| Compound | Symmetry | Method | Density of states within about 0.4 eV of the Fermi level [states/eV per atom] |
|---|---|---|---|
| C2P13 | No. 166 | SCAN+rVV10 | 0.372 |
| Al4CoLa | No. 63 | vdW-DF3-opt2 | 0.458 |